{"formula": "periclase (magnesium oxide)", "case": "vacant O site (Va_{O}), charge +1, spin 1/2, about Oh symmetry, nucleus: Mg with 6 O at 2.09 to 2.14 Å, 2.91 Å from the atom with the most spin, mean of 24 alike", "xc": "DD-PBE0 on HSE06 geometries", "CQ(²⁵Mg) [MHz]": 1.07, "net unpaired spin inside the atomic Voronoi polyhedron [electrons]": 0.001}